First-principles data

| Compound | Symmetry | Method | Result |
|---|---|---|---|
| GaCu₂I₅ | C2, #5 | HSE06+D3 | cell volume per atom 31.4 Å3/atom |
| MgLi₂C | Fm-3m, #225 | r2SCAN meta-GGA | ΔHf 0.55 eV atom⁻¹ |